{"formula": "amorphous InGaZnO4", "case": "In atom (neighbours O at 2.08, 2.12, 2.18, 2.19 and 2.24 Å; nearest metal Zn at 3.24 Å; 4.14 Å from the defect) at an O vacancy (charge +1; the missing O was bonded to 2 In, 1 Ga and 1 Zn; nearest metals In at 1.8 Å, In at 2.1 Å, Ga at 2.1 Å, Zn at 2.7 Å and In at 3.1 Å)", "xc": "LAK on r2SCAN geometries", "remark": "a learned potential made the glass", "net s spin on the atom (in its PAW sphere) [electrons]": 0.002, "net p spin on the atom (in its PAW sphere) [electrons]": 0.000, "net d spin on the atom (in its PAW sphere) [electrons]": 0.000}